DFT results

Y3In3AlGaN8 in Cm
functional: LDA
mean bond length at the Al site for 6-fold coordination: 2.153 Å
mean bond length at the Ga site for 6-fold coordination: 2.222 Å